Calculated properties

r²SCAN predicts that Li5AgTa2Te8 (P-42m, #111) has a rigidity modulus of 5 GPa and a Young's modulus of 12 GPa.

r²SCAN gives CaLaMg2Au3Te2 (P4/nmm) a rigidity modulus of 19 GPa and a Young's modulus of 52 GPa.

r2SCAN+rVV10 predicts that Cs4CdTe3 (P213) has a rigidity modulus of 3 GPa and a Young's modulus of 8 GPa.

r²SCAN predicts that NaMn2Te3 (C2/m) has a rigidity modulus of 10 GPa and a Young's modulus of 25 GPa.

r2SCAN+U gives Cu3Co2ScO6 (P63/mcm) a rigidity modulus of 59 GPa and a Young's modulus of 160 GPa.

r2SCAN+rVV10 gives Lu2AgAsTe2 (R-3m, #166) a rigidity modulus of 32.9 GPa and a Young's modulus of 84.7 GPa.

PBEsol predicts that KBa4Be4V2O6(BO3)4ICl2 (P42nm, #102) has a rigidity modulus of 30 GPa and a Young's modulus of 74 GPa.

r2SCAN+rVV10 predicts that Sn4S5 (I4/m) has a rigidity modulus of 22 GPa and a Young's modulus of 59 GPa.

r²SCAN predicts that PtAs2 (Pa-3, #205) has a rigidity modulus of 99 GPa and a Young's modulus of 245 GPa.

r²SCAN gives Ti2CuSn4 (P4/mbm, #127) a rigidity modulus of 37 GPa and a Young's modulus of 94 GPa.

In the lab, SiO2 (amorphous) shows a Young's modulus of 73 GPa (bulk). In the lab, SiO2 (amorphous, glass) shows a shear modulus of 31 GPa. r²SCAN gives SiO2 (R32, #155) a rigidity modulus of 28 GPa and a Young's modulus of 75 GPa.

r2SCAN+U predicts that WO2 (Fm-3m, #225) has a rigidity modulus of 189 GPa and a Young's modulus of 471 GPa.

r2SCAN+rVV10 predicts that MgCoGa2 (I4/mmm) has a rigidity modulus of 56 GPa and a Young's modulus of 139 GPa.

r²SCAN gives Pd2TeSe (P-6m2, #187) a rigidity modulus of 10 GPa and a Young's modulus of 31 GPa.

r²SCAN predicts that Bi6PoO12 (R-3, #148) has a rigidity modulus of 28 GPa and a Young's modulus of 74 GPa.

r2SCAN+rVV10 predicts that CsTlBr3 (Fm-3m, #225) has a rigidity modulus of 7 GPa and a Young's modulus of 19 GPa.

r²SCAN gives FeSi-type RuSi (P213, #198) a rigidity modulus of 114 GPa and a Young's modulus of 291 GPa.

r2SCAN+rVV10 predicts that ThVO4Br (Cmcm) has a rigidity modulus of 30 GPa and a Young's modulus of 82 GPa.

PBEsol gives NbP2 (C2/m, #12) a rigidity modulus of 110 GPa and a Young's modulus of 271 GPa.

r²SCAN predicts that Cu14GaGe (Amm2, #38) has a rigidity modulus of 45 GPa and a Young's modulus of 123 GPa.

r²SCAN gives CuMgS2 (R3m, #160) a rigidity modulus of 17 GPa and a Young's modulus of 48 GPa.

r²SCAN predicts that CoNi4Zn2Si8 (C2/m) has a rigidity modulus of 55 GPa and a Young's modulus of 149 GPa.

r²SCAN predicts that SiB2S3 (Im-3, #204) has a rigidity modulus of 11 GPa and a Young's modulus of 29 GPa.

r2SCAN+rVV10 predicts that Ge5Te6 (R-3m, #166) has a rigidity modulus of 10 GPa and a Young's modulus of 29 GPa.